Computed values

When AgH$_2$SO$_5$ (space group P$\bar{1}$) is calculated with r2SCAN+D3(BJ)-ATM (remark: doubtful: the cells may be in different spin or electronic states, so their differences needn't come from the stated change), the calculated largest energy gap near the Fermi level is 3.999 eV.